[a mean-field microkinetic model on r²SCAN+rVV10//rev-vdW-DF2 (worse than guessing on published processes)] Ni growth on Ni(111) by thermal ALD with Ni(iPr-dad)2, CH3CH2I and H2 pulses, in that order, doses: 10 Pa for 2 s then 100 Pa for 10 s then 100 Pa for 10 s, with 5 s purges, iPr-dad: 1,4-diisopropyl-1,4-diazabutadiene (remark: this model missed its lab check; the model has no sink for the precursor's carbon, so any that stays limits growth): minimum ALD-window substrate temperature (50–400 °C scanned) = 275 °C
[a mean-field microkinetic model on rev-vdW-DF2 (worse than guessing on published processes)] Ru thermal ALD on Ru(10-11) with Ru(cymene)(chd) as precursor and HCOOH as co-reactant, doses: 10 Pa for 2 s then 100 Pa for 10 s, with 5 s purges, chd: 1,3-cyclohexadiene, cymene: p-cymene (remark: this model missed its lab check; the model has no sink for the precursor's carbon, so any that stays limits growth; rests on which adsorbates are assumed to crowd each other; the precursor may go on decomposing, so the real window may end far lower; the film may be impure): minimum ALD-window substrate temperature (50–400 °C scanned) = 325 °C
[a mean-field microkinetic model on rev-vdW-DF2 (worse than guessing on published processes)] thermal ALD of Pt on Pt(111) from Pt(CH3)3Cp, then O3, then H2, doses: 10 Pa for 2 s then 100 Pa for 10 s then 100 Pa for 10 s, with 5 s purges (remark: this model missed its lab check; the precursor already loosens a ligand as it lands; the model has no sink for the precursor's carbon, so any that stays limits growth; the precursor may go on decomposing, so the real window may end far lower; the film may be impure): minimum ALD-window substrate temperature (50–400 °C scanned) = 75 °C
[a mean-field microkinetic model on r²SCAN+rVV10//rev-vdW-DF2 (worse than guessing on published processes)] thermal ALD of Cu on Cu(111) from Cu(acac)2, then HCOOH, doses: 10 Pa for 2 s then 100 Pa for 10 s, with 5 s purges, acac: acetylacetonate (remark: this model missed its lab check; the precursor already loosens a ligand as it lands; the model has no sink for the precursor's carbon, so any that stays limits growth): minimum ALD-window substrate temperature (50–400 °C scanned) = 50 °C